Calculated properties

| compound | symmetry | case | method | remark | surface energy [J/m2] |
|---|---|---|---|---|---|
| MgZn$_2$SSe$_2$ (11$\bar{2}$0) surface | P3m1, trigonal | thickness t = 6.0 Å | DFT (PBEsol) | - | 0.46 |
| Ti$_2$PtSi$_2$ (100) surface | P4/mbm, tetragonal | thickness t = 6.2 Å | WC | doubtful: it includes the strain energy of another functional's geometry | 2.29 |